Computed values

At the the study of adsorption in HSE06+D4 (starting from r²SCAN's structures) level, antiperovskite Ti3InC(100) surface shows a H adsorption energy (HSE06+D4) of -1.05 eV.